Computed values

1. CsK2InCl6 [R3]: LAK (remark: doubtful) direction-averaged hole mass m_h (harmonic mean) 5.274 m0
2. PbTl2Se2O8 [R-3m]: TM direction-averaged hole mass m_h (harmonic mean) 2.821 m0
3. BaInSnH [P3m1]: vdW-DF-C09 direction-averaged hole mass m_h (harmonic mean) 0.116 m0
4. Sn2PtSeS5 [Cm]: rVV10 direction-averaged hole mass m_h (harmonic mean) 0.382 m0, G_Hill 20.64 GPa, Young's modulus E in the Hill approximation 52.30 GPa, maximum phonon frequency at Γ (simulation cell) 304.5 cm^-1, energy relative to the composition-weighted average of Sn2PtSe6 and Sn2PtS6 in their P-31m forms 2.518 meV atom⁻¹, Hill-averaged Poisson ratio 0.267
5. Li2BaSiS4 [I-42m]: r2SCAN+D4 direction-averaged hole mass m_h (harmonic mean) 0.938 m0
6. LiZrIrPb [F-43m]: DFT-PBEsol direction-averaged hole mass m_h (harmonic mean) 0.629 m0, G_Hill 63.24 GPa, Young's modulus E in the Hill approximation 165.0 GPa, C11 193.8 GPa, C12 113.9 GPa
7. SrSnSe2 [Cm]: DFT-r2SCAN direction-averaged hole mass m_h (harmonic mean) 0.161 m0
8. K3RbMgAs2 [R3m]: MN15-L direction-averaged hole mass m_h (harmonic mean) 1.967 m0
9. KNa2TlBr2Cl2 [P2/m]: HSE03 (remark: doubtful) direction-averaged hole mass m_h (harmonic mean) 1.229 m0
10. Tl2SrPbBr6 [R3]: r2SCAN+rVV10 (remark: doubtful) direction-averaged hole mass m_h (harmonic mean) 1.439 m0
11. Sr2CrO2Cl2 [I4/mmm]: DFT-HSE06 (remark: not the ground state) direction-averaged hole mass m_h (harmonic mean) 1.754 m0, maximum spin magnetic moment on a single atom 3.220 μ_B
12. SiC3O8 [C2]: N12 (remark: doubtful) direction-averaged hole mass m_h (harmonic mean) 3.031 m0